Formula; Space group; System; Functional; Remark; Q_eff (Si vacancy, ∥ c, 300 °C), formation plus migration [eV]; Q_eff (Ti vacancy, ∥ c, 300 °C), formation plus migration [eV]; Q_eff (Si interstitial, ∥ c, 300 °C), formation plus migration [eV]; Q_eff (Ti interstitial, ∥ c, 300 °C), formation plus migration [eV]
titanium disilicide; Fddd; 0.2 at.% excess Si, axis setting a < b < c; PBEsol + dilute-defect thermodynamics; the same calculation in r2SCAN missed its lab check on diffusion in compounds; 4.41; 4.48; 1.89; 6.91